First-principles data

B1 scandium nitride, Se-on-Sc substitution, on 1 of 27 sublattice sites | r2SCAN meta-GGA | substitution energy 8.37 eV
tetragonal Al4CoRh2 in P4/mmm, Ir-on-Rh substitution (site 1 of 2), on 1 of 8 sublattice sites | DFT-LDA | substitution energy 0.04 eV
orthorhombic YB2C in Pbam, N-on-B substitution (next to 1 B and 2 C), on 1 of 16 sublattice sites | HSE06 hybrid DFT | substitution energy 1.84 eV
Sr2Au2Ge3 in P21/m, Zn substituting for Ge (9-fold site), 1 in 12 | DFT (PBEsol) | substitution energy 0.20 eV
Cd3ZnSe2Te2 in Pm, In substituting for Cd (site 2 of 3), 1 in 12 | DFT (PBEsol) | substitution energy 0.86 eV
orthorhombic Al3Au2IrZrHf2 in Amm2, Ti-on-Zr substitution, on 1 of 4 sublattice sites | DFT-LDA (remark: doubtful: it includes the strain energy of another functional's geometry) | substitution energy 0.62 eV
orthorhombic LaGaO3 in Pnma, C substituting for O (site 1 of 2), 1 in 24 | HSE06 hybrid DFT | substitution energy 8.31 eV
orthorhombic Ta2LaN4 in Cmcm, Y-on-La substitution, on 1 of 6 sublattice sites | HSE06 hybrid DFT | substitution energy -0.55 eV
cubic RhKCs2F6 in Fm-3m, Rb-on-K substitution, on 1 of 4 sublattice sites | HSE06 hybrid DFT (remark: doubtful: it includes the strain energy of another functional's geometry) | substitution energy 0.28 eV
monoclinic Cd2MgTe3 in Cc, Ag-on-Cd substitution (site 2 of 2), on 1 of 12 sublattice sites | MACE-MPA-0 (machine-learned potential) | substitution energy 0.55 eV
tetragonal SrGe3 in I4/mmm, Si-on-Ge substitution (site 2 of 2), on 1 of 24 sublattice sites | PET-OMAD-S (machine-learned potential) | substitution energy 0.19 eV
tetragonal Mn5CuS8 in I-4m2, Ge-on-Mn substitution (4-fold site), on 1 of 10 sublattice sites | SevenNet-0 (machine-learned potential) | substitution energy 0.82 eV
tetragonal GaNi2La2 in P4/mbm, Au-on-Ni substitution, on 1 of 12 sublattice sites | N12 (remark: doubtful: it includes the strain energy of another functional's geometry) | substitution energy -0.21 eV
InAsS in P21/m, Ge substituting for In, 1 in 8 | DFT-LDA | substitution energy 1.00 eV
trigonal Bi3In4Au3 in P3m1, Cu-on-Au substitution (next to 3 Au and 4 In), on 1 of 9 sublattice sites | MACE-MPA-0 (machine-learned potential) | substitution energy 0.43 eV
triclinic Ti3Te in P1, Se-on-Te substitution, on 1 of 8 sublattice sites | PET-OMAD-S (machine-learned potential) | substitution energy -0.93 eV